Calculated properties

formula, space group, case, functional, remark, result
Ti4ZnN2, P63/mmc, -, r2SCAN, the magnetic order is undecided, magnetic moment per atom 0.00 μB/atom
Sc4C3, I-43d, -, "Meep, on r2SCAN with the gap of HSE06", -, polarization extinction ratio (PER) of the wire grid at 193 nm 28.2 dB; optical transmission through the wire-grid polarizer (WGP) at 193 nm 27 %
HfWSi, Pnma, -, vdW-DF-cx, -, mass density 13.26 g cm⁻³; formation energy with respect to competing phases -27 meV atom⁻¹; DOS(EF) 0.41 per eV per atom
SrGd2O4, Pnma, (302) slab, r2SCAN, -, surface energy per unit area 1.13 J m-2